Computed values

r²SCAN gives H interstitial at the Ga core of the vacancy-type Frank partial in gallium monoarsenide [F-43m] (Burgers vector 1/3⟨111⟩, line along ⟨110⟩, fault plane (111), lowest core structure found, one defect per 16.0 Å of line) a nearest-neighbor distance of H at the dislocation core, charge state +1 of 1.69 Å, a Löwdin Q(H), core site, charge state +1 of -0.12 e, a distance of the lowest-energy site from the dislocation core centre, charge state +1 of 3.1 Å and an excess Voronoi volume, in the undecorated dislocation core, of the lowest-energy site for defect charge +1 of 0.2 %.